{"compound": "Bi5Sb3S12", "space_group": "#6", "method": "HSE06+D3", "ΔE_mix vs. Pnma Sb2S3 and Pnma Bi2S3 [meV per atom]": 5.514}
{"compound": "Bi7SbS12", "space_group": "Pm", "method": "HSE06+D3", "ΔE_mix vs. Pnma Sb2S3 and Pnma Bi2S3 [meV per atom]": 1.917}